Calculated properties

## TaNbO4Br2 (P21/m)
r²SCAN+rVV10 results
mean atomic volume: 17 Å^3/atom